DFT results

r2SCAN gives Ti2BAs (Cmcm, no. 63) an energy of formation of -0.82 eV per atom.

r2SCAN predicts that PdPtAgZn (I4/mmm, no. 139) has a density of 13.08 g/cm³, a mean distance to the nearest neighbour of 2.659 Å, a lattice constant a of 4.121 Å, a lattice constant c of 14.20 Å and a mean distance from the Ag site to its 12 nearest neighbours of 2.868 Å.

HSE06 gives Y3GaAl3P7 (R3m, no. 160) a volume of 24.5 Å³ per atom.

PBEsol gives ordered Mg0.4Cd0.4Zn0.2S (R3m, no. 160) an energy of formation of -0.90 eV per atom.

r2SCAN gives LaNiSn2 (Cmcm, no. 63) (-0.8% isotropic strain within the (001) plane) a longest distance from Ni to its first shell of neighbours of 2.586 Å and a strain normal to the (001) plane of 0.621 %.

HSEsol predicts that ferberite (ferrous tungstate) (P2/c, no. 13) has a net moment of 0.67 μB per atom.

r2SCAN gives NiAs-type magnesium telluride (P63/mmc, no. 194) (+3% isotropic strain within the (0001) plane) a hole mass (harmonic mean over directions) of 0.316 m_e, an energy relative to the unstrained cell of 15.24 meV/atom and a mean in-plane stress, positive in tension of 2.967 GPa.

SG4 predicts that ordered BeZn0.5Cd2.5S4 (C2, no. 5) has a hole mass (harmonic mean over directions) of 0.438 m_e.

M06-SX predicts that BaIrPtO6 (P312, no. 149) has a net moment of 0.33 μB per atom.

r2SCAN gives Sr2RuAlSe6 (Fm-3m, no. 225) a density of states within about 0.2 eV of the Fermi level of 0.533 states/eV per atom, a spin polarisation near the Fermi level of -30.21 % and a largest spin moment on one atom of 1.412 μB.

HSE06 predicts that titanite-type CaGe2O5 (C2/c, no. 15) (+1.8% shear, axes [100] and [010]) has a calculated smallest direct gap of 4.657 eV, an energy relative to the unstrained cell of 0.696 meV/atom and a shear stress of 1.094 GPa.

MACE-MPA-0 (machine-learned potential) predicts that Fe8Li3ZnGe4 (I4/mmm, no. 139) has an energy of formation of 0.10 eV per atom.

HISS predicts that Ru4PtGa5 (P4/mmm, no. 123) has a calculated band gap of 0.00 eV.

rev-vdW-DF2 predicts that Zr2TiS4Se2 (P3m1) (+3% uniaxial strain along [11-20], other dimensions held) has an energy relative to the unstrained cell of 6.878 meV/atom and a uniaxial stress, positive in tension of 3.425 GPa.

SCAN predicts that TiAlO3 (Pnma, no. 62) has a net moment of 0.20 μB per atom.

MACE-MPA-0 (machine-learned potential) predicts that GaAl4BP6 (Cm) has an energy of formation of -0.43 eV per atom.